Computed values

Q: What does r2SCAN give for interstitial O in amorphous InGaZnO4 (cooled at 3 K/ps) (charge -2, as an oxide ion, with O bonded to Ga at 1.92 Å, Zn at 2.02 Å, Ga at 2.04 Å, Zn at 2.06 Å) (remark: a learned potential made the glass)?
A: The highest harmonic wavenumber of the defect's atoms, with the host held is 551 cm-1 and the Bader charge of that O is -1.31 e.

Q: What does transition-state theory on HSE06-D3(BJ)//r2SCAN+rVV10 give for the etch step (*O)3SiF + HF(g) → (*O)2SiF2 + *OH (HF breaking the Si-O back bond) on amorphous SiO2 terminated with free OH groups at 1.4 per nm² (at the Si that starts bonded to F at 1.58, O at 1.63, O at 1.63 and O at 1.65 Å, whose 1.65 Å bond breaks, 1.45 nm² cell) (remark: r2SCAN+rVV10 missed its lab check on barriers; one patch of a glass that a learned potential made; one site of one small amorphous model; other bonds change too; the surface is metastable, as it has a lower form)?
A: The log10 of the rate of crossing the barrier in s⁻¹ (from the gas at 1 Torr, per free site, 25 °C) is -10.8, the log10 of the rate of crossing the barrier in s⁻¹ (from the gas at 1 Torr, per free site, 250 °C) is -5.1, the log10 of the rate of crossing the barrier in s⁻¹ (from the gas at 1 Torr, per free site, 600 °C) is -2.1, the log10 of the rate constant of crossing the barrier in s⁻¹ (from the adsorbed state, 25 °C) is -9.7, the log10 of the rate constant of crossing the barrier in s⁻¹ (from the adsorbed state, 250 °C) is -0.3 and the log10 of the rate constant of crossing the barrier in s⁻¹ (from the adsorbed state, 600 °C) is 4.7.